Calculated properties

Task: estimate the PW91 result for sodium silver bismuth oxide (NaAgBi2O6) in R3, no. 146 (remark: doubtful: the cell and its end members may not have kept one structure).
Answer: mixing energy relative to AgBiO3 and NaBiO3 in the R-3 structure -3.015 meV atom⁻¹